Calculated properties

A surface Co atom (bonded to 9 Co, and to Cl of the adsorbate; 0.1 Å above the adsorbate-free surface's top heavy atom; one of 5 alike) beside the adsorbed product of the step AlCl3 → AlCl2* + Cl* on uncovered (0001) face of cobalt (coverage 1.19 per nm²) was studied in RPBE ΔSCF on r2SCAN+rVV10 geometries (remark: its lab check passed, but had no case like this; its calibration, in a metal, may not carry over; the product may have lower forms; about the mean of a spin-split line), where its Co 2p3/2 binding energy (referenced to the Fermi level, calibrated to one measured line) equals 778.07 eV.